First-principles data

DFT (LDA) predicts that a (1 0 0)-oriented surface of Y₃GeC (#63) (d_slab = 7.4 Å) has a DOS within ~0.4 eV of E_F of 0.610 states/eV per atom. DFT (PBEsol) gives a (11-20)-oriented surface of LiTl₂GaF₆ (#164) (d_slab = 5.9 Å) a calculated minimum direct energy gap of 4.724 eV. DFT (PBEsol) gives Na₂SnGeF₄Br₂ (#6) (remark: doubtful: the cell and its end members may not have kept one structure) a mixing enthalpy with respect to P21/m NaSnF₂Br and P21/m NaGeF₂Br of 2.732 meV per atom. HISS predicts that Rh₃Co₇ (#38) has a net magnetic moment μ of 1.59 μB/atom. DFT (r2SCAN) predicts that the point defect Sn_In (site 2 of 2) in CdIn₂Se₄ (#42) (1 of 8 replaced) has a substitution energy of 1.43 eV. BEEF-vdW gives the point defect Liᵢ⁰ in PbCdZn₆Se₈ (#111) (relative to the pure elements, supercell of 32 atoms) (remark: doubtful: it includes the strain energy of another functional's geometry) a defect formation enthalpy ΔH_f of 0.18 eV. DFT (PBEsol) gives SnGe₃S₂Te₂ (#8) an atomic volume of 23.7 Å³/atom. DFT (PBEsol) gives La₂RhAs₂ (#194) (remark: without LO-TO splitting) a highest optical phonon frequency at Γ of 229 cm^-1. DFT (PBEsol) predicts that LaAuAgGe₂ (#119) has a ΔE_f of -0.60 eV/atom. HSEsol predicts that the point defect Mn_Ti in Ti₂PtCuAl₂ (#187) (1 of 16 replaced) (remark: doubtful: the cells may be in different spin or electronic states, so their differences needn't come from the stated change) has a DOS within ~0.4 eV of E_F of 0.398 states/eV per atom, an electron spin polarization in an energy window around E_F of -7.48 % and a cell spin magnetic moment of 2.886 Bohr magnetons. AM05 gives Nb₂V₃Ru (#65) a DOS within ~0.4 eV of E_F of 0.988 states/eV per atom. hybrid DFT (HSE06) predicts that a (110) film of Cs2TcBr6 (about 11 Å thick (on the ordered crystal's own axes), with Cl for the outermost Br) (remark: doubtful: the run may have ended in a false, metastable or unconverged electronic or spin state) has a work function Φ of 5.75 eV. DFT (r2SCAN) gives rock-salt CdTe (#225) (remark: doubtful: two programs disagree under PBEsol) an optical constant k at λ = 193 nm of 1.401. optB88-vdW gives a neutral Al-on-Mg antisite (site 1 of 2) in Mg3AlB8 (P6/mmm) (48-atom cell, from the pure elements) (remark: doubtful: it includes the strain energy of another functional's geometry) a defect formation enthalpy ΔH_f of -0.02 eV. PET-OMAD-S (machine-learned potential) predicts that La₈AsP₃Se₄ (#5) has a transverse wave speed c_T in a polycrystalline solid of 1.971 km s⁻¹ and a Debye temperature Θ_D from the average sound velocity of 218.4 K. hybrid DFT (HSE06) gives a (1 0 1)-oriented surface of Sc₃Ir₂Zn (#123) (d_slab = 6.1 Å) a calculated energy gap of 0.00 eV. DFT (PBEsol) predicts that the point defect Te_S (site 1 of 2) in GaPO₂S₂ (#1) (1 of 12 replaced) (remark: doubtful: the cell isn't fully relaxed) has a substitution energy of 1.13 eV. MACE-MPA-0 (machine-learned potential) gives a (0 0 1)-oriented surface of La₄Pd₂Ag₅ (#10) (d_slab = 8.9 Å) a γ_surf of 0.84 J/m2. WC gives a (0 0 1)-oriented surface of HfCo₄Ge₆ (#121) (d_slab = 12.8 Å) a DOS within ~0.2 eV of E_F of 0.451 states/eV per atom. DFT (PBEsol) gives Sc₃HfO₆ (#11) a DOS within ~0.4 eV of E_F of 0.172 states/eV per atom, a shear modulus (VRH average) of 93.63 GPa, a Hill-averaged Young's modulus of 243.3 GPa, a ν_VRH of 0.299, a polycrystalline longitudinal sound velocity of 7.213 km s⁻¹ and a transverse wave speed c_T in a polycrystalline solid of 3.861 km s⁻¹. DFT (PBEsol) gives Ca₂MnBiO₆ (#12) a ΔE_f of -2.10 eV/atom. DFT (LDA) predicts that TiF (R-3m) has a DOS within ~0.2 eV of E_F of 0.340 states/eV per atom and an average v_F of 1.613 10⁵ m/s. DFT (r2SCAN) gives a (001) film of ScHfNi (about 8 Å thick (on the ordered crystal's own axes), with Ti for the outermost Sc) a DOS within ~0.2 eV of E_F of 0.921 states/eV per atom, an electron spin polarization in an energy window around E_F of 18.76 % and a largest single-site spin moment (m_max) of 0.862 Bohr magnetons. DFT (r2SCAN) predicts that Mg₂Y₂Rh₄Sn₃Si (#8) has a calculated energy gap of 0.00 eV. DFT (r2SCAN) gives the point defect Co_Ir in IrNiCu₂Al₄ (#35) (1 of 4 replaced) an a of 5.125 Å, a unit-cell edge length b of 7.799 Å, a lattice constant c of 5.117 Å, a doped-site bond distance d_avg, averaged over the 12 nearest neighbours of 2.609 Å and a change in average atomic volume of -1.239 %. DFT (r2SCAN) predicts that FeRhCo₂ (#119) has an atomic volume of 12.1 Å³/atom. MACE-MPA-0 (machine-learned potential) predicts that Ti substituting for Mg in bridgmanite (MgSiO3) (Pnma) (1 in 8) has a substitution energy of 0.69 eV. DFT (LDA) gives a (1 0 0)-oriented surface of TlFeSe₂ (#12) (d_slab = 15.4 Å) (remark: not the ground state; doubtful: it includes the strain energy of another functional's geometry) a γ_surf of 0.32 J/m2. PET-OMat-S (machine-learned potential) predicts that the point defect Fe_Ni (next to 7 Al, 1 Cu and 6 Ni) in Ni₆CuAl₅ (#12) (1 of 12 replaced) has a substitution energy of 0.71 eV. hybrid DFT (HSE06) predicts that a (1 0 0)-oriented surface of YCuO₃ (#62) (d_slab = 12.4 Å) has a calculated minimum direct energy gap of 1.752 eV. DFT (LDA) gives a (1 1 0)-oriented surface of Nb₃V (#225) (d_slab = 9.1 Å) a work function Φ of 4.77 eV. DFT (r2SCAN) predicts that the point defect Pb_In (11-fold site) in ZrPtIn₅ (#123) (1 of 20 replaced) has a substitution energy of 0.89 eV.